## chalcostibite CuSbS2 (space group Pnma)
HSE results
maximum first-shell Sb–neighbour separation r_max: 2.566 Å